| formula | system | method | remark | result |
|---|---|---|---|---|
| SiMe3Cl adsorbed on bare TiC(100) | coverage 0.82 per nm², intact | r2SCAN+rVV10 | at best metastable, as a reacted form is lower in r2SCAN+rVV10 | length of the shortest adsorbate-to-surface Cl-Ti bond 2.83 Å; largest Δd(Si-Cl) on adsorption 0.027 Å |
| Cl2 adsorbed on bare TiN(111), ending in Ti | coverage 1.08 per nm², reacted: split into 2 × Cl (on Ti), 1 Cl-Cl bond opened | rev-vdW-DF2 | - | length of the shortest adsorbate-to-surface Cl-Ti bond 2.50 Å |
| ZrCl4 on the bare (001) surface of anatase TiO2 | adsorbed without dissociation, 0.78/nm² | r2SCAN+rVV10 | the real surface's reconstruction is left out; the surface is metastable, as it has a lower form; a bond of the surface opens | length of the shortest adsorbate-to-surface Cl-Ti bond 2.34 Å; length of the shortest adsorbate-to-surface Zr-O bond 1.99 Å; largest Δd(Zr-Cl) on adsorption 0.356 Å |